Simulation summary

ordered ZnSiPSb0.5As0.5 [P1, triclinic] was studied in GGA-PBEsol, where its mean atomic volume equals 21.2 A^3/atom. In2NiIrMg4 [P-6m2, hexagonal] was studied in r²SCAN, where its density of electronic states g(E) within roughly 0.2 eV on either side of the Fermi level equals 0.531 states/eV per atom. Within optPBE-vdW, ordered Pb2SnSe0.5S0.5Te2 [C2, monoclinic] is found to have a ΔHf of -0.44 eV per atom. Within GGA-PBEsol, Ru3Nb2Mg [P4/mmm, tetragonal] (remark: without LO-TO splitting) is found to have a highest Γ-point phonon frequency of 339 cm⁻¹.